Calculated properties

Ti2Al (P63/mmc), (10-10) surface, 11.7 Å film
functional: r2SCAN+rVV10
surface energy: 2.6 J/m²

tetragonal BiGaHf2Pt2 (110) surface (I-42d), 6.7 Å thick film
functional: DFT-LDA
remark: doubtful: it includes the strain energy of another functional's geometry
surface energy: 1.8 J/m²

orthorhombic O2PdRb2 (010) surface (Immm), 12.3 Å thick film
functional: r2SCAN+D3(BJ)-ATM
surface energy: 1.0 J/m²

rhombohedral Al3RhS6 (11-20) surface (R-3), 12.0 Å thick film
functional: HSE06 hybrid DFT
surface energy: 0.7 J/m²